Computed values

Hf4TiN5 (C2/m), +3% shear strain between [010] and [001] | PBE | calculated band gap 0.0 eV
Ca2Bi (I4/mmm) | PBEsol | calculated band gap 0.0 eV
w-BN (P63mc) | r2SCANh | calculated band gap 6.6 eV [experiment: BN (phase not stated): band gap 5.9 eV (298 K)]
indium gallium oxide (InGaO3) (Cm), -1% strain applied along the [010] axis | PBE | calculated band gap 1.2 eV [experiment: unstrained InGaO3 (β-Ga2O3 type, C2/m): band gap 3.3 eV (approximate)]